Calculated properties

SrLaCuCoO5 (No. 99) | DFT-r2SCAN | formation enthalpy: -2.2 eV/atom
Ni8Ga (I4/mmm) | DFT-PBE | volume: 11 Å^3/atom
Ca3Mn3SnGe2 (P4/nmm) | r²SCAN+rVV10 | volume: 22 Å^3/atom
Fe2GaAl3 intermetallic (No. 99) | DFT-r2SCAN | energy relative to competing phases: 31 meV per atom
PtTeI8 (No. 5) | optB86b-vdW | formation enthalpy: 0.0 eV/atom
LaCu3Rh4O12 (lanthanum copper rhodium oxide) (No. 204) | DFT-r2SCAN | volumetric mass density: 7.50 g/cm³ | energy relative to competing phases: -12 meV per atom | cohesive energy: 4.84 eV/atom
KCdInSb2 (potassium cadmium indium antimonide) (No. 119) | r²SCAN+rVV10 | net spin moment: 0.0 μB per atom
Na2S2O6 (No. 43) | DFT-r2SCAN | net spin moment: 0.0 μB per atom